First-principles data

PBEsol predicts that the band of the torsion of SeH bonded to Hf (one mode per cell) at the reacting site after the step O-HfCl3* + H2Se → O-HfCl2(SeH)* + HCl (earlier: HfCl4 binds at O-H and loses Cl as HCl) on (101)-oriented alpha-cristobalite SiO2 with 4.9 Q3 Si-OH surface sites per nm² (1.6 nm² supercell) (remark: not checked against measurements; the product may have lower forms; less sure, as it couples to atoms that were held; rough, from few k-points) has an infrared intensity per cell, sum of the two in-plane polarizations of 5.3 km/mol.
r2SCAN+rVV10 gives the band of the wag of NH2 bonded to Hf (mixed with the torsion of NH2 bonded to Hf; one mode per cell) at the reacting site after the step N-HfCl2(NH2)* + NH3 → N-HfCl(NH2)2* + HCl (earlier: HfCl4 binds at N-H and loses Cl as HCl, then NH3 replaces the grafted group's Cl with NH2, releasing HCl) on β-Si3N4(0001) surface terminated with 6.0 NH2 and 6.0 NH per nm² (1.5 nm² supercell) (remark: not checked against measurements; the product may have lower forms; less sure, as it couples to atoms that were held) an IR intensity per cell from the dynamic dipole normal to the surface of 24 km/mol.